1. BaSr2O3 (No. 164): RPBE volume 19.6 Å³/atom
2. TiTaRuAl (No. 47): r2SCAN calculated band gap 0.00 eV